{"compound": "clean W(110)", "system": "reaction C6H13S* → C6H13* + S* at a full inhibitor layer of hexanethiol (bound by HexSH → C6H13S* + ½ H2; 6.1 per nm²), supercell area of 1.48 nm²", "method": "RPBE//r2SCAN+rVV10", "remark": "r2SCAN+rVV10 missed its lab check on layers' densities and losses; the products may lie far above their lowest places; the reference surface relaxed to a lower form", "reaction energy (to the adsorbed products) [eV]": 0.31}
{"compound": "gas-phase ion-pair formation e⁻ + InMe(CF3) → In(CF3)⁺ + CH3⁻ + e⁻", "method": "ωB97M-V//ωB97X-D3(BJ)", "remark": "not checked against measurements", "thermochemical threshold energy at 0 K [eV]": 9.03}
{"compound": "gaseous CHI", "system": "name: iodomethylene", "method": "binary-encounter-Bethe (BEB) theory on Hartree-Fock orbitals with an ωB97M-V threshold", "remark": "not checked against measurements; a ground state's spin is unsure", "electron-impact ionization rate coefficient (Maxwellian electrons, kT = 2 eV) [m³/s]": 3.8e-16, "electron-impact ionization rate coefficient (Maxwellian electrons, kT = 3 eV) [m³/s]": 2.7e-15, "electron-impact ionization rate coefficient (Maxwellian electrons, kT = 5 eV) [m³/s]": 1.5e-14, "electron-impact ionization rate coefficient (Maxwellian electrons, kT = 10 eV) [m³/s]": 6.5e-14}
{"compound": "anatase TiO2 with 1 La for Ti and 1 Cl for O in 8 formula units", "system": "lowest arrangement found, stress-free, space group Cm", "method": "PBEsol", "remark": "not checked against measurements; the anatase cell is partly reconstructed; its symmetry isn't settled", "lowest zone-center optical phonon (24-atom cell, no LO-TO splitting) [cm-1]": 20, "highest zone-center optical phonon (24-atom cell, no LO-TO splitting) [cm-1]": 851}
{"compound": "P21/c monoclinic phase of Hf0.5Zr0.5O2 with Sc dopants at 6.25% of cation sites and charge-neutralizing O vacancies at 1.56% of sites", "system": "polar-phase (111) in-plane lattice, ε∥ = +1%, this phase in its lowest-energy epitaxial orientation, single quasirandom Hf15Zr15Sc2O63 supercell", "method": "HSE06 on r2SCAN+rVV10 geometries", "remark": "not checked against measurements", "highest filled level relative to the polar Pca21 film's (aligned at the anions) [eV]": -0.22, "lowest empty level relative to the polar Pca21 film's (aligned at the anions) [eV]": -0.16}
{"compound": "the gas-phase dissociative ionization e⁻ + Mo(NtBu)2F2 → Mo(NtBu)F2⁺ + NtBu + 2 e⁻", "method": "PBE0-D3(BJ)//ωB97X-D3(BJ)", "remark": "not checked against measurements; the double hybrid and the other functionals disagree", "thermochemical threshold energy at 0 K [eV]": 12.26}
{"compound": "a-InGaZnO4 (6.9 OH/nm²)", "system": "reaction O-H* + Hf(NMe2)4 → O-Hf(NMe2)3* + HNMe2 (Hf(NMe2)4 = tetrakis(dimethylamido)hafnium) at a full inhibitor layer of butanethiol (bound by BuSH + OH* → C4H9S* + H2O; 5.2 per nm²), cell footprint 1.16 nm², gas pressure set to 10 Pa", "method": "transition-state theory on HSE06-D3(BJ)//r2SCAN+rVV10", "remark": "not checked against measurements; from a constrained structure, not a true saddle; one patch of a glass that a learned potential made; the slab has a lower form; with estimated vibrations", "log10 of the rate constant of the reaction from the adsorbed state in s⁻¹ (250 °C)": -41.5}
{"compound": "an extra Ga atom in amorphous AlN", "system": "charge +1, Fermi level at mid-gap, mean over cells' lowest sites", "method": "HSE06 on r2SCAN geometries", "remark": "not checked against measurements; a learned potential made the glass", "solution energy (against a free Ga atom) [eV]": -1.75}
{"compound": "dissociation of adsorbed CH2C into adsorbed CHC and H on Cu(111)", "method": "optB88-vdW//rev-vdW-DF2", "remark": "the same calculation in rev-vdW-DF2 missed its lab check", "activation barrier from the adsorbed reactant [eV]": 1.27}
{"compound": "HfO2(-111) (monoclinic, initially bare) after O → S substitution at 10.7 nm⁻²", "system": "cell area 1.31 nm²", "method": "RPBE//r2SCAN+rVV10", "remark": "a rebuilt layer, which a real surface needn't reach", "shift of the vacuum level from the unmodified surface (against the potential deep in the slab) [eV]": 1.18}
{"compound": "wurtzite ZnO co-doped with Na (16.7% of cation sites) and Al (16.7% of cation sites)", "system": "zero pressure, single Zn32Na8Al8O48 SQS realization, uniform (no nucleation or domain walls) switching through the layered hexagonal structure", "method": "r2SCAN+rVV10", "volume per cation site (at the transition state) [Å³]": 22.55, "c/a ratio (at the transition state)": 1.299, "theoretical band gap (at the transition state) [eV]": 1.43}
{"compound": "clean Mo(110)", "system": "trimethylamine adsorbed, cell footprint 1.12 nm², gas pressure set to 10 Pa", "method": "transition-state theory on r2SCAN+rVV10", "log10 of the equilibrium fractional coverage by the intact molecule, ignoring reactions (250 °C)": -0.4}
{"compound": "WSi2", "space_group": "I4/mmm, tetragonal", "system": "freestanding [100]-oriented nanowire, 1.26 nm in diameter,, 30 atoms/cell, cell formula W10Si20, 300 K, I ∥ wire axis", "method": "PBEsol + non-self-consistent spin-orbit coupling on rescaled r2SCAN geometries", "remark": "not checked against measurements", "ballistic conductance (Fermi level shifted by -0.2 eV) [G₀]": 7.06, "ballistic conductance (Fermi level shifted by -0.1 eV) [G₀]": 5.55, "ballistic conductance (Fermi level shifted by +0.1 eV) [G₀]": 5.73, "ballistic conductance (Fermi level shifted by +0.2 eV) [G₀]": 6.68}
{"compound": "the reaction SiCl2I2* → SiClI2* + Cl* on Si-terminated C49-TiSi2(021) (axes a < c < b)", "method": "RPBE//rev-vdW-DF2", "remark": "a lower path, on which other bonds change too, may exist; the reactant is unbound in this method, so this means little", "activation barrier from the adsorbed reactant [eV]": 0.66}
{"compound": "AlAs", "space_group": "F-43m, cubic", "system": "As vacancy at the antiphase boundary on (110), after a lateral shift from the ideal structure, charge state +1", "method": "r2SCAN", "remark": "not checked against measurements; the reference site may not be converged", "segregation energy (on the site nearest the fault plane, negative if bound) [eV]": -1.311}
{"compound": "TiTaN2", "space_group": "I4_1/amd, tetragonal", "system": "ruthenium-for-tantalum substitution (RuTa), atomically ordered alloy", "method": "r2SCAN", "remark": "not checked against measurements", "solution energy (against bulk Ru and bulk Ta) [eV]": 2.77}
{"compound": "CH3CCHC(CH3)O(ads) on Al3Sc(111) with Al/Sc termination", "method": "rev-vdW-DF2", "net Bader charge on the adsorbate [e]": -2.14, "work function change on adsorption (one adsorbate per 1.16 nm²) [eV]": -0.62, "highest harmonic wavenumber of the adsorbate [cm-1]": 3032}
{"compound": "one Au atom on free-standing pristine graphene, at 4% biaxial tension", "method": "RPBE on r2SCAN+rVV10 geometries", "remark": "not checked against measurements", "barrier to pass through the sheet from where it lands [eV]": 9.39}
{"compound": "+2 charged peroxide defect (self-trapped holes) in amorphous indium gallium zinc oxide (In:Ga:Zn = 4:1:1)", "system": "on atoms within a few Å of an O site at the top of the valence band, originally bonded to Zn at 2.01 Å, Zn at 2.02 Å, In at 2.13 Å, In at 2.27 Å", "method": "HISS", "remark": "a learned potential made the glass; not checked against measurements, and a related check on crystals missed; a single hole may be bound too weakly; one site in one model", "effective correlation energy U [eV]": -1.40}
{"compound": "O-site N in amorphous In-Zn mixed oxide ([In]:[Zn] = 1:2)", "system": "replacing O that was bonded to In at 2.11, 2.13, 2.26 and 2.32 Å, Fermi energy at the conduction band edge, with respect to ½N2 and ½O2", "method": "DD-PBE0", "remark": "a learned potential made the glass; not checked against measurements, and a related check on crystals missed; one site in one model", "formation energy (charge -1) [eV]": 3.48}
{"compound": "zincblende GeSi", "space_group": "F-43m, cubic", "system": "manganese-for-silicon substitution (MnSi), ordered host lattice, charge-neutral defect with 3 unpaired electron spins, N_defect = 1 x 10^20 cm^-3", "method": "PBEsol (partly with r2SCAN force constants) + T-matrix and Boltzmann transport", "remark": "the same calculation in r2SCAN missed its lab check; leaves out scattering by the defect's spin or reorientation; rough, as its electronic state depends on the k-points; the real, disordered material conducts heat much less well", "lattice thermal conductivity at 300 K (with only the defect's mass change) [W/(m K)]": 94.4, "lattice thermal conductivity at 300 K (with only the defect's force-constant change) [W/(m K)]": 26.1}
{"compound": "PhSH adsorbed on bare Cu2O(111)", "system": "undissociated, 0.81 molecules/nm²", "method": "r2SCAN+rVV10", "net Bader charge on the adsorbate [e]": 0.15, "vacuum level shift on adsorption [eV]": -0.68}
{"compound": "Ba-doped SrTiO3 perovskite (4 Ba replacing Sr per 8 f.u.)", "system": "one quasi-random cell, (001) film clamped to the lattice of LaNiO3, space group P42mc, pseudocubic axes a ≤ b", "method": "r2SCAN+rVV10", "remark": "this method missed its lab check; functionals give different forms of the perovskite cell; for one orientation of the dopants; the cell is polar, so this may be a frozen ferroelectric's response; r2SCAN+rVV10 missed a lab check of how strain shifts anatase's soft mode; omits the quantum motion that keeps real SrTiO3 non-polar", "soft-mode frequency along a [cm-1]": 224, "soft-mode frequency along b [cm-1]": 224, "soft-mode frequency along c [cm-1]": 172, "soft-mode share of the ionic permittivity along a": 0.64, "soft-mode share of the ionic permittivity along b": 0.64, "soft-mode share of the ionic permittivity along c": 0.50}
{"compound": "gaseous trimethoxy(propyl)silane (Si(nPr)(OMe)3)", "system": "C atom (bonded to 2 H and 2 C), isolated molecule", "method": "r2SCAN ΔSCF on r2SCAN+rVV10 geometries", "core-level C 1s binding energy (from the vacuum level, calibrated to one measured line) [eV]": 290.57, "core-level C 1s binding-energy shift (relative to C bonded to 4 H in gaseous CH4) [eV]": -0.27, "initial-state part of the C 1s shift (relative to C bonded to 4 H in gaseous CH4) [eV]": 0.62, "final-state (screening) part of the C 1s shift (relative to C bonded to 4 H in gaseous CH4) [eV]": -0.89}